Computed values

Q: What does PBEsol give for Ag10AuPt [Cm, #8]?
A: The mean density of states in a window of roughly ±0.4 eV centred on E_F is 0.294 states/eV per atom and the mixing energy relative to AuAg5 and PtAg5 in the Amm2 structure is -4.348 meV atom⁻¹.

Task: estimate the r²SCAN-L result for a neutral Au-site vacancy (site 1 of 4) in Al8Au4CaSi [P4mm, #99] (28-atom supercell).
Answer: mean density of states in a window of roughly ±0.4 eV centred on E_F 0.306 states/eV per atom

Task: estimate the vdW-DF3-opt2 result for the neutral Sr self-interstitial in LaSi4Sr [I-4m2, #119] (30-atom supercell).
Answer: mean density of states in a window of roughly ±0.4 eV centred on E_F 0.395 states/eV per atom

Task: estimate the r2SCAN result for a neutral Ga-site vacancy in GaMn4Ta [F-43m, #216] (24-atom supercell).
Answer: mean density of states in a window of roughly ±0.4 eV centred on E_F 0.972 states/eV per atom, spin polarization around the Fermi energy 37.89 %, net spin magnetisation per cell 13.98 Bohr magnetons and maximum site-projected spin moment 1.789 Bohr magnetons

Task: estimate the r2SCAN result for AuBaGeIn2 [I4mm, #107].
Answer: mean density of states in a window of roughly ±0.4 eV centred on E_F 0.321 states/eV per atom

Q: What does r²SCAN+SOC give for Al2C4Ta5Ti [P-3m1, #164]?
A: The mean density of states in a window of roughly ±0.4 eV centred on E_F is 0.231 states/eV per atom.

Task: estimate the HSE03 result for Pd7Au2 [P-31m].
Answer: mean density of states in a window of roughly ±0.4 eV centred on E_F 1.106 states/eV per atom

Q: What does PBEsol give for neutral antisite Rh on the Cu sublattice in CuRh3 [P-6m2, #187] (36-atom supercell)?
A: The mean density of states in a window of roughly ±0.4 eV centred on E_F is 1.465 states/eV per atom.

Task: estimate the LDA result for BaSSeTe [Pmm2, #25].
Answer: mean density of states in a window of roughly ±0.4 eV centred on E_F 0.253 states/eV per atom

Q: What does r2SCAN give for a neutral In vacancy (site 2 of 2) in Pd12In3Sb [P4/mmm] (32-atom cell)?
A: The mean density of states in a window of roughly ±0.4 eV centred on E_F is 0.695 states/eV per atom.

Task: estimate the HSE06 result for a Ge dopant on a C site (next to 2 Hf and 4 Ti) in C2Hf2N3Ti3 [C2, #5] (1 of 10 replaced).
Answer: mean density of states in a window of roughly ±0.4 eV centred on E_F 0.282 states/eV per atom

Task: estimate the PBEsol result for Pt2Au19Cu14 [R-3] (far pair).
Answer: mean density of states in a window of roughly ±0.4 eV centred on E_F 0.315 states/eV per atom